DFT results

Task: estimate the r²SCAN+rVV10 result for the band of the free O-H stretch of weakly hydrogen-bonded OH2 bonded to Y (one mode per cell) at the reacting site after the step Y-O-H* + HfCl4 → Y-O-HfCl3* + HCl (earlier: YCp3 binds at O-H and loses Cp as CpH, then H2O replaces the grafted group's Cp with OH, releasing CpH (twice)) on hydroxylated α-cristobalite SiO2(101) (single silanols, 4.9 OH/nm²) (cell area 1.6 nm²) (remark: such values missed their lab check in r2SCAN+rVV10; one OH had gained or lost an atom beforehand, which the equation doesn't show; the product may have lower forms).
Answer: harmonic frequency 3775 cm-1 and harmonic frequency with H replaced by D 2758 cm-1

Task: estimate the optB88-vdW on rev-vdW-DF2 geometries result for an ordered monolayer of the phosphonic acid C6H2F5O3P (R-PO(OH)2 → RPO3H* + H*, R = pentafluorophenyl, H* on a surface anion) on bare AlN(10-10) surface (remark: this kind of calculation missed its lab check; at one density or more, protons moved, so the layer isn't quite the equation's product; at one density or more, the molecules pull a cation off the surface, and may etch it).
Answer: energetically most favorable coverage on a per-molecule basis (out of 2.59, 3.24 and 4.32) 3.24 molecules/nm²

Q: What does r2SCAN give for an O atom (bonded to 1 In and 3 Zn; 3.12 Å from the defect) at an O vacancy with one H 4.2 Å away (charge -1; as H on metal; the missing O was bonded to 1 Ga and 3 Zn; the metals nearest to the vacant site are Zn at 1.4 Å, Zn at 1.4 Å, Zn at 1.6 Å, Zn at 3.4 Å and Zn at 3.4 Å) in amorphous indium gallium zinc oxide with an atomic ratio of In:Ga:Zn = 1:3:6 (remark: such values missed their lab check; a learned potential made the glass; metals trap two of the electrons, and in HSE06 such forms are almost never as stable as charge +1)?
A: The electric quadrupole coupling constant C_Q of the O-17 nucleus is 2.28 MHz and the ηQ is 0.42.

Task: estimate the RPBE result for diffusion of the F interstitial or interstitialcy along the Σ3 (111)[1-10] symmetric tilt grain boundary in rock-salt TiN (remark: not checked against measurements).
Answer: defect segregation energy with respect to bulk TiN (negative = bound) -1.89 eV

Task: estimate the r2SCAN result for Tc on Ga's site in CuAu-I ordered InGaAs2 in P-4m2 (In and Ga in alternate (001) planes (the real alloy is mostly random), charge 0) (remark: such values missed their lab check; one k-point can split like atoms by about 0.3 eV).
Answer: initial-state chemical shift of the As 3d binding energy with respect to the defect-free host, averaged over 4 atoms located 2.4 Å from the center of the defect -0.02 eV

Task: estimate the r2SCAN result for diffusion of interstitial C in W in Pm-3n, no. 223 (at the top of the highest barrier on the 3D diffusion pathway, 5 W neighboring C).
Answer: minimum C-W distance 1.93 Å, distance between the C atom and the closest W site of the perfect lattice 1.51 Å and C hop length 1.91 Å

Q: What does HISS give for C on N's site with added H near the interface of Si3N4 on the polar faces of GaN (3.9 Å into the GaN from interface 1, the Ga face, (0001), of GaN against Si3N4) (remark: one site in one model; not checked against measurements)?
A: The energy released on binding a free H atom, with the defect in charge state 0 both before and after is 3.41 eV, the binding energy relative to an isolated H atom (positive if bound) with the Fermi level at the valence band maximum of GaN is 3.41 eV, the E_bind(H) (isolated-atom reference, exothermic positive, EF at midgap of GaN) is 2.64 eV and the BE w.r.t. free H atom (positive = bound, EF at GaN CB edge) is 0.61 eV.

Task: estimate the HSE06 result for the H_i-Si_Ga associate in GaAs (charge +1, spin 1/2, about C3v symmetry, nucleus: As with 1 H at 1.86 Å and 3 Ga at 2.43 Å, with the most spin) (remark: this charge is never the stable one).
Answer: quadrupole coupling constant e²qQ/h of ⁷⁵As 106 MHz, quadrupolar asymmetry parameter ηQ 0.00, Voronoi atomic spin population ρ 0.467 electrons, s-orbital spin population in the atom's PAW sphere 0.012 electrons, p-projected spin magnetization within the atom's PAW sphere 0.287 electrons and Nd↑ − Nd↓ in the atom's PAW sphere -0.001 electrons

Task: estimate the rev-vdW-DF2 result for CH3CH(CH2)CH3 on RuAl(110) with mixed Al/Ru termination (surface cell area 1.01 nm²) (remark: not checked against measurements).
Answer: E_form per adsorbate (mean, 1.0 nm⁻², reference states CH4(g), H2(g)) 1.79 eV, E_form per adsorbate (mean, 2.0 nm⁻², reference states CH4(g), H2(g)) 1.77 eV, E_form per adsorbate (mean, 3.0 nm⁻², reference states CH4(g), H2(g)) 1.82 eV, E_form per adsorbate (mean, 3.9 nm⁻², reference states CH4(g), H2(g)) 1.91 eV and E_form per adsorbate (mean, 4.9 nm⁻², reference states CH4(g), H2(g)) 2.32 eV

Q: What does PBEsol give for a 3-atom Al cluster on bare C54 TiSi2, (001) face (lowest-energy structure found, unreacted with the surface) (remark: the same calculation in r2SCAN+rVV10 missed its lab check; the thin slab distorts; the surface is metastable, as it has a lower form)?
A: The per-atom energy with the bulk metal as zero is 0.00 eV and the binding energy per atom relative to free atoms (positive = bound) is 3.81 eV.

Task: estimate the r²SCAN+rVV10 result for the etch step (*Si)(*SiH)2SiCl + HF(g) → (*Si)(*SiH)SiClF + *SiH2 (HF breaking the Si-Si chain bond) on H-covered Si(110) with one adatom bound to each topmost Si (1.25 nm² surface cell) (remark: its k-points omit Γ, so the gap may be too wide).
Answer: theoretical initial thin-slab band gap including surface states 2.08 eV, theoretical Eg of the thin slab at the TS, surface states included 2.03 eV and theoretical E_gap (thin slab, incl. surface states, products adsorbed) 2.04 eV

Task: estimate the HSE06 ΔSCF on r²SCAN+rVV10 geometries result for a surface Hf atom (bonded to 4 O and 2 F, and to F of the adsorbate; 0.9 Å below the adsorbate-free surface's top heavy atom) beside reacted MoF6 (split into F5Mo (on Hf and O) and F (on Hf)) on monoclinic HfO2(001) after fluorination, with 7.6 F atoms/nm² in bridge sites (adsorbate coverage of 0.95 per nm²) (remark: its lab check passed, but had no case like this; one of several forms of this termination; the surface is metastable, as it has a lower form; its calibration, in a metal, may not carry over; other products may be lower; less sure for a transition metal in a compound).
Answer: Hf 4f7/2 core-level binding energy (CLBE, from the surface's pre-adsorption vacuum level, aligned to one measured peak) 23.39 eV

Q: What does r²SCAN ΔSCF give for a hydroxyl's O at interstitial H (charge -1; with two electrons trapped on metals) in amorphous indium gallium zinc oxide with an atomic ratio of In:Ga:Zn = 3:1:2 (remark: a learned potential made the glass; without the cell's charged background, about 0.2 eV higher per unit of positive charge; most sites may ionize in a larger cell; some sites aren't minima in HSE06; some sites include a lasting rearrangement of the glass; most sites are probably less stable than at charge +1)?
A: The average O 1s binding energy of the 3 sites bonded to 1 In and 2 Zn minus the average for O in the defect-free film is 0.95 eV.

Q: What does optB88-vdW on rev-vdW-DF2 geometries give for an ordered monolayer of the carboxylic acid C5H10O2 (R-COOH → RCOO* + H*, R = butyl, H* on a surface anion) on bare GaN(10-10) (3.04 molecules per nm², 1 per cell) (remark: this kind of calculation missed its lab check; such changes were mostly too negative)?
A: The vacuum level shift ΔE_vac on coating, excluding band bending is -1.36 eV.

Q: What does harmonic transition-state theory on optB88-vdW//rev-vdW-DF2 give for the reaction MoO2Cl2* → MoO2Cl* + Cl* on Si-terminated Mo3Si(110) precovered with 11.8 O per nm² (1.35 nm² cell) (remark: the same calculation in rev-vdW-DF2 missed its lab check on clean surfaces' barriers; the layer has a lower arrangement that the search missed; the surface itself rearranges; the layer rearranges into a higher form than its reference, and a lower one may exist; any barrier to entering the layer is left out)?
A: The base-10 logarithm of the reaction probability per incident gas molecule at 300 °C, if not blocked by the layer is -0.1.

Q: What does transition-state theory on PBE0-D3(BJ)//ωB97M-V give for the gas-phase reaction MoOBr4 + NH3 → MoOBr3(NH2) + HBr (remark: not checked against measurements; the saddle lies below the separated products; the barrier from the reactants' complex may be much higher)?
A: The log10 of the pseudo-first-order rate constant in s⁻¹ at 100 Pa of co-reactant and 200 °C is -1.5, the log10 of the pseudo-first-order rate constant in s⁻¹ at 100 Pa of co-reactant and 300 °C is -0.9 and the log10 of the pseudo-first-order rate constant in s⁻¹ at 100 Pa of co-reactant and 400 °C is -0.5.